## Ta2S5 (space group Cmmm), at 3 GPa
DFT-r2SCAN results
a-axis lattice constant: 4.847 Å
b lattice parameter: 14.51 Å
unit-cell parameter c: 4.709 Å
ρ_calc: 5.238 g/cm3
average nearest-neighbor distance: 2.361 Å
shortest distance between tantalum and a neighbouring atom: 2.323 Å